First-principles data

| Crystal | Space group | Theory | Remark | Mixing energy relative to Ba2As and Ba2Sb in the I4/mmm structure [meV/atom] |
|---|---|---|---|---|
| orthorhombic ordered Ba2Sb0.5As0.5 | No. 63 | rVV10 | doubtful: it includes the strain energy of another functional's geometry | 11.86 |